* Al(N(CH3)2)2Cl adsorbed on the Al/Ir-terminated IrAl(110) surface: r²SCAN+rVV10//rev-vdW-DF2 (remark: the same calculation in rev-vdW-DF2 missed its lab check on binding energies) harmonic ΔG_ads at 200 °C, 10 Pa -1.59 eV, harmonic ΔG_ads at 300 °C, 10 Pa -1.27 eV, harmonic ΔG_ads at 400 °C, 10 Pa -0.96 eV